According to HSE06 on r²SCAN geometries, an O atom (bonded to 1 In and 2 Ga at 1.83 to 2.19 Å) in low-density non-crystalline InGaZnO4 (mass density 5.53 g/cm³) (defect-free, quenched sample 3) (remark: such values missed their lab check; a learned potential made the glass) has a ¹⁷O quadrupole coupling constant (C_Q) of 5.12 MHz.
According to HSE06 on r²SCAN geometries, an O atom (bonded to 1 Ga and 2 Zn; 3.90 Å from the defect) at an O vacancy holding one H (charge -1; as H on metal; the missing O was bonded to 1 In and 3 Ga; nearest metals Ga at 1.8 Å, Ga at 2.2 Å, In at 2.2 Å, Ga at 2.4 Å and Ga at 3.0 Å) in amorphous phase of In-Ga-Zn-O with 1:3:2 cation stoichiometry (remark: such values missed their lab check; a learned potential made the glass; metals trap two of the electrons, and in HSE06 such forms are almost never as stable as charge +1; includes a lasting rearrangement of the glass) has a ¹⁷O quadrupole coupling constant (C_Q) of 5.79 MHz.
According to LAK on r²SCAN geometries, an O atom (bonded to 1 Ga and 3 Zn; 3.07 Å from the defect) at an O vacancy (charge 0; the missing O was bonded to 1 Ga and 2 Zn; nearest metals Ga at 1.5 Å, Zn at 1.6 Å, Zn at 2.6 Å, Ga at 2.9 Å and Zn at 3.7 Å) in amorphous phase of In-Ga-Zn-O with 1:3:6 cation stoichiometry (remark: such values missed their lab check; a learned potential made the glass; includes a lasting rearrangement of the glass) has a ¹⁷O quadrupole coupling constant (C_Q) of 2.68 MHz.
According to DFT-r2SCAN, an O atom (bonded to 2 In and 2 Zn; 3.44 Å from the defect) at interstitial H (charge -1; as H on metal; nearest metals In at 1.8 Å, Ga at 2.2 Å, Zn at 2.3 Å, In at 3.1 Å and In at 3.3 Å) in amorphous phase of In-Ga-Zn-O with 3:1:2 cation stoichiometry (remark: such values missed their lab check; a learned potential made the glass; usually not the lowest form at this charge; the sign means little, as η is near 1) has a ¹⁷O quadrupole coupling constant (C_Q) of -2.42 MHz and a quadrupolar asymmetry parameter η_Q of 0.92.